First-principles data

compound  symmetry  case  theory  remark  result  measured
La-Rh-In compound La3Rh2In3  P-62m  -  PET-OMat-S (machine-learned potential)  -  formation energy -0.65 eV per atom  -
Ag-Al compound Ag7Al  C2/m  neutral Al antisite on the Ag site (AlAg) (next to 12 Ag), Ag-rich environment, 32 atoms per supercell  r2SCAN+D3(BJ)  doubtful  formation energy -0.15 eV  -
tantalum boride TaB2  I4_1/amd  (110) face, thickness t = 11.2 Å  hybrid DFT (HSE06)  -  work function 4.17 eV  TaB2 (P6/mmm): work function = 4.06 eV (extrapolated to 0 K from linear high-temperature dependence)
Cd2SnSe3S  Cm  -  r2SCANh  -  theoretical band gap 2.20 eV  -
CoPS  P21/c  (110) surface, 11.3 Å film  DFT (PBEsol)  -  surface energy 1.89 J/m²  -
tantalum gallium boride Ta5GaB2  Fmmm  substitutional N impurity at the B site (NB), sublattice concentration 1/8  hybrid DFT (HSE06)  -  density of states within about 0.4 eV of the Fermi level 0.305 states/eV per atom  -
Mg-Cu compound Mg5Cu  -  (10-10) thin film, ~9 Å thick ({11-20} of the parent hexagonal lattice), outermost Mg replaced by Ag  TM  -  theoretical band gap 0.00 eV  -
yttrium telluride Y2Te3  Fddd  substitutional Sc impurity at the Y site (ScY) (site 1 of 2), sublattice concentration 1/16  DFT (r2SCAN)  -  theoretical widest gap near the Fermi level 0.956 eV; theoretical gap between filled and empty levels 0.956 eV  -